{"compound": "CsLuCd3Te5", "space_group": "P3m1", "method": "HSE06 hybrid DFT", "calculated direct band gap [eV]": 1.89}
{"compound": "Rb2NaAsF6", "space_group": "Fm-3m", "method": "HSE06 hybrid DFT", "calculated direct band gap [eV]": 6.03, "ρ_calc [g cm⁻³]": 3.84, "signed distance to the hull of all other phases (positive above) [meV atom⁻¹]": 54}
{"compound": "RbNaBi2O4", "space_group": "C2, No. 5", "method": "r2SCAN meta-GGA", "calculated direct band gap [eV]": 2.49}
{"compound": "Mg2AlSbO6", "space_group": "R3, No. 146", "method": "HSE06 hybrid DFT", "calculated direct band gap [eV]": 5.58}